We ran r2SCAN ΔSCF on a Ga atom (neighbours O at 1.87, 1.87, 1.94, 1.99 and 2.07 Å; nearest metal In at 3.20 Å) in amorphous In-Ga oxide (In:Ga = 3:1) (defect-free, quenched sample 5) (remark: not checked against measurements; a learned potential made the glass) and found that its Ga 2p BE shift vs. mean Ga BE of the defect-free film is 0.20 eV. We ran r2SCAN ΔSCF on HSE06 geometries on a Ga atom (bonded to 3 N at 1.87 to 1.89 Å; 6.6 Å from the defect's centre; 1.0 Å into the GaN from the interface at the Ga face (0001) of GaN) at an O vacancy with added H (charge +3; 1.6 Å into the amorphous SiO2 from the interface at the Ga face (0001) of GaN) in a stack of SiO$_2$/GaN structure with polar interfaces (remark: atoms' shifts narrowly missed their lab check; one small model of the interface; atoms move off their sites; the passivant doesn't stay bonded at the defect) and found that its Ga 2p core-level shift (CLS) referenced to the same atom in the defect-free cell is 1.16 eV.